Cs2TiF6 (cesium hexafluorotitanate(IV)) (space group Fm-3m), conduction electrons
functional: HSE06 with spin–orbit coupling
remark: The electrons are so heavy that they may hop rather than move in bands, which the calculation assumes
Seebeck coefficient at 300 K (doping 1e+18 per cm³): -832 μV/K
Seebeck coefficient at 300 K (doping 1e+19 per cm³): -634 μV/K
Seebeck coefficient at 300 K (doping 1e+20 per cm³): -435 μV/K
Seebeck coefficient at 300 K (doping 1e+21 per cm³): -236 μV/K